First-principles data

With HSE03, we obtain for the (11-20) surface of CoAuAgSn2 in P3m1 (8.7 Å film) (remark: doubtful: the cells may differ in a second way, such as a distortion that only some of them made, so their differences needn't come from the stated change) a vacuum work function of 4.3 eV.